crystal & symmetry & case & functional & total (electronic + ionic) dielectric constant & measured \\
\hline
Li6S2Se & I4/mmm & +0.75% biaxial strain in the (001) plane & DFT-PBEsol & 7.8 & - \\
α-quartz SiO₂ & No. 154 & - & DFT (r2SCAN) & 4.5 & static permittivity 4.5 (hexagonal, at 1 MHz) \\